| Formula | Space group | Functional | Remark | Energy of mixing ΔE_mix (reference states: BaV2MoO8 and SrV2MoO8, both in space group P-3m1) [meV/atom] |
|---|---|---|---|---|
| Mo2V4SrBaO16 | C2/m, No. 12 | SevenNet-0 (machine-learned potential) | doubtful: the cell and its end members may not have kept one structure | -1.156 |